Simulation summary

Formula & Space group & System & Functional & Remark & Formation energy for E$_{F}$ in the middle of the band gap [eV] & Most stable charge state with the Fermi level at midgap [e] & Defect formation energy at the valence band maximum (q = +2) [eV] & Defect formation energy at the valence band maximum (q = 0) [eV] \\
\hline
ZrO2 & Pca21 & interstitial Mg, with the pure elements as reservoirs & DFT-HSE06 & a lower state may be missing; not checked against measurements & -0.01 & 2 & -5.54 & 3.90 \\